formula, space group, system, functional, remark, axial hyperfine parameter b of ⁹¹Zr (defined by A∥ = a + 2b) [MHz]
monoclinic zirconium oxide, No. 14, "Ga on the Zr site paired with Al on the Zr site, charge -1, spin 1/2, about C1 symmetry, nucleus: Zr with 7 O at 2.05 to 2.35 Å, 4.89 Å from the atom with the most spin", DD-PBE0 on HSE06 geometries, this charge is never the stable one; the isotropic part lacks core polarization, -0.41